C$_7$H$_3$F$_2$Sb in P2$_1$/m
functional: r²SCAN+D3(BJ)
density: 2.416 g/cm³
mean distance to the nearest neighbour: 1.292 Å
lattice constant a: 3.371 Å
lattice constant b: 7.544 Å
lattice constant c: 13.37 Å
β of the conventional cell: 93.74 °